First-principles data

| Compound | Space group | System | Method | Remark | Result |
|---|---|---|---|---|---|
| NiCo₂Fe₂(100) surface | I4mm, no. 107 | 3.7 Å slab | HSEsol | - | calculated band gap 0.00 eV |
| MnRh2TeO8 | P2/m | neutral He interstitial, 24-atom cell, from the pure elements | BEEF-vdW | doubtful: it includes the strain energy of another functional's geometry | formation enthalpy 1.94 eV |
| Al₃GaSb₄ | Amm2, no. 38 | Se-on-Sb substitution (next to 4 Al), site fraction 1/16 | PET-MAD-S 1.6+D3(BJ) (machine-learned potential) | - | substitutional energy -0.73 eV |
| AgYSr₂Se₄ | P2/m, no. 10 | neutral Y antisite on the Ag site, vs. pure elements, 32 atoms/cell | HSE06 | doubtful: it includes the strain energy of another functional's geometry | formation enthalpy -2.62 eV |